Calculated properties

We ran r2SCAN+D4 on monoclinic Si2AsPCl2 [Pm] and found that its mean atomic volume is 23.7 Å³/atom. We ran r2SCAN, from the optical spectrum on Pt3Al4 [P4/mmm] and found that its intraband plasma frequency is 6.81 eV. We ran DFT (PBEsol) on SrSb3 [Pm-3m] and found that its density is 6.76 g cm⁻³ and its N(E_F) is 0.43 per eV per atom. When tetragonal YCo2B2N [I4/mmm] is calculated with r2SCAN meta-GGA, the theoretical E_g is 0.00 eV. We ran r2SCAN, from the optical spectrum on tetragonal SrCa2Tl3 [P4/mmm] and found that its intraband plasma frequency is 6.03 eV. When Na4H(OH)3 [Cm] is calculated with r2SCAN meta-GGA, the density is 2.06 g cm⁻³ and the E_coh is 3.21 eV atom⁻¹. When trigonal PbLaSbO6 [P312] is calculated with r2SCAN meta-GGA, the electron effective mass m* is 0.53 mₑ. We ran PBEsol, quasi-harmonic to first order on orthorhombic ZrPdP [Pnma] and found that its mean linear thermal expansivity at 300 K calculated with the PBEsol functional is 10.1 ppm/K, its average linear thermal expansion coefficient from 300 to 1000 K calculated with PBEsol is 10.8 ppm/K, its mode-averaged Grüneisen parameter at 300 K calculated with the PBEsol functional is 2.24 and its PBEsol thermal pressure coefficient at 300 K is 5.57 MPa/K.